Computed values

an Al vacancy near the interface of Al2O3 on Al0.25Ga0.75N(0001), 6.0 Å into the Al0.25Ga0.75N from interface 1, the Ga face, (0001), of Al0.25Ga0.75N against Al2O3, at a site bonded to 4 N by TASK (remark: one site in one model; the same calculation in HSE06 missed its lab check) => Et − Ev (0/-1), Al₀.₂₅Ga₀.₇₅N 1.07 eV, Et − Ev (-1/-2), Al₀.₂₅Ga₀.₇₅N 1.53 eV, Et − Ev (-2/-3), Al₀.₂₅Ga₀.₇₅N 1.98 eV
theta-Al₂O₃, (V_Al–Hᵢ) defect complex, charge 0, spin 1, on the Al site with 4 O at a mean 1.77 Å, about C1 symmetry, nucleus: O with 3 Al at 1.80 to 1.94 Å, 4.78 Å from the atom with the most spin by PBEsol on HSE06 geometries => Fermi contact hyperfine coupling a_iso of ¹⁷O -14.7 MHz, anisotropic part b of the ¹⁷O hyperfine interaction (A∥ = a_iso + 2b) -31.3 MHz, ¹⁷O CQ -4.70 MHz, ∫(ρ↑ − ρ↓) dV over the atom's Voronoi cell 0.392 electrons